PBEsol gives the (010) surface of InGa2Al2P5 (Cm) (7.8 Å film) a surface energy γ of 0.86 J/m². r2SCAN+rVV10 predicts that a neutral bromine monovacancy in SnClBr (No. 62) (24-site supercell, all Δμ = 0 relative to the elemental phases) has a formation energy of 3.17 eV.